EuOs₂P₂ [I4/mmm, tetragonal]; r2SCAN; Eu spin moment magnitude (with SOC) 6.76 Bohr magnetons; total spin magnetic moment with spin-orbit coupling 6.83 μB per formula unit
AuGdSnTe₃ [Cmcm, orthorhombic], 155Gd nuclear gamma resonance (NGR) spectrum; r2SCAN+rVV10; Gd isomer shift relative to the SmPd₃ source 0.61 mm/s; Mössbauer quadrupole coupling of gadolinium -3.07 mm/s; principal component of the electric field gradient at the gadolinium site -6.98 ×10²¹ V/m²; asymmetry parameter η of the Gd EFG tensor 0.44
Cu₃LaSi [I4mm, tetragonal]; r2SCAN; absorption cross section per unit volume of a small sphere in water from 400 to 700 nm 22 μm²/μm³; absorption cross section per unit volume of a small sphere in water from 700 to 1350 nm 4.9 μm²/μm³
post-perovskite MgGeO3 [Cmcm]; r2SCAN; VB1–VB2 splitting 0.06 eV
Mn₂Se₄Zn [Fd3̄m, cubic]; HSE06; computed energy gap for one spin direction 1.67 eV
Co₃SiY₂ [P6₃/mmc, hexagonal]; r2SCAN; shortest Co–Co bond length 2.48 Å; shortest Co–Si bond length 2.60 Å; shortest Y–Co bond length 2.99 Å
CaTi2F10 [C2]; r2SCAN shifted to the HSE06 gap; real part of the refractive index for E ∥ c at 589 nm 1.44; refractive index along the b axis at 589 nm 1.53; refractive index n at 589 nm for polarisation normal to (100) 1.56
Se₂Sn [Fd3̄m, cubic]; r2SCAN with spin–orbit coupling; magnitude of the valence-band spin splitting 0.00 meV; valence-band spin-splitting strength α_v 0.00 eV Å; conduction-band spin-orbit splitting Δ_SO 0.023 eV; conduction-band spin splitting 0.00 meV; CB spin-splitting coefficient α 0.00 eV Å